Calculated properties

monoclinic ordered Sn₀.₅Si₀.₅O₂ (Cc, no. 9) by HSE03 => calculated band gap 4.59 eV
Sc3CoGa3Ge2 (P-62m), +0.75% uniaxial strain along [1-100] by DFT-LDA => calculated band gap 0.00 eV
RbYIn2Br6 (R3), on the lattice of RbYIn2Cl6 by DD-r2SCANH => calculated band gap 4.43 eV
tetragonal Fe₂CoNi (P4/mmm, no. 123), constrained to the Fe₂NiPt lattice by GGA-PBEsol => calculated band gap 0.00 eV